| crystal | system | functional | remark | log₁₀[k(25 °C)/s⁻¹] for reaction from the adsorbed complex | log₁₀[k(250 °C)/s⁻¹] for reaction from the adsorbed complex | log₁₀[k(600 °C)/s⁻¹] for reaction from the adsorbed complex |
|---|---|---|---|---|---|---|
| α-cristobalite SiO2(101) with 4.9 NH2 per 100 Å² | etch step (*O)3Si(NH2) + HF(g) + HF(g) → (*O)3SiF + HF(g) + NH3(g) (HF replacing NH2, with a second HF as the proton's relay), 1.63 nm² cell | transition-state theory on HSE06-D3(BJ)//r2SCAN+rVV10 | r2SCAN+rVV10 missed its lab check on barriers; the products lie above the transition state; the surface is metastable, as it has a lower form | -0.1 | 5.7 | 8.8 |